With r2SCAN+rVV10, we obtain for a loss peak (mostly the O-H stretch of OH bonded to Hf and Si) in the infrared difference spectrum (after less before, reacting groups only, field normal to the surface, 20 cm-1 line width) of the step O-Hf(OMe)3* + H2S → O-Hf(OMe)2(SH)* + MeOH (earlier: Hf(OMe)4 monomer binds at O-H and loses OMe as MeOH) on α-cristobalite SiO2(101) with a single-silanol density of 4.9 nm⁻² (A_cell = 1.6 nm²) (remark: not checked against measurements; the product may have lower forms) an infrared intensity lost (per cell, as that of one line of the same height) of 15 km/mol.